LaNi2Si2 [P4/nmm, No. 129], (100) surface, 8.1 Å slab by MS1 => electron work function 3.72 eV